Computed values

According to PBEsol at r²SCAN's lattice, the B-Ga pair (B_Si–Ga_Si) in 4H-silicon carbide (#186) (polytype 4H, defect charge 0, local symmetry C1) has a shortest B–C bond length at the defect (96-site supercell, single k-point) of 1.663 angstrom.